DFT results

θ-dinickel silicide (space group P63/mmc)
functional: DFT (PBEsol)
enthalpy of formation: -0.59 eV atom⁻¹
measured: Ni2Si (orthorhombic, Pnma): formation enthalpy = -34.1 kcal/mol (298 K)

LiSbTa2N4 (space group I-4m2)
functional: DFT (PBEsol)
mean atomic volume: 10.9 Å^3/atom